Simulation summary

## cubic gallium nitride (F$\bar{4}$3m), in tension along [100], other stresses relaxed
r2SCAN results
remark: past the first instability in r2SCAN
minimum Ga–N distance at maximum stress among atoms that are neighbors in the unstrained crystal: 2.2 angstrom
maximum Ga–N bond length at peak stress (bonds as defined in the unstrained crystal): 2.20 angstrom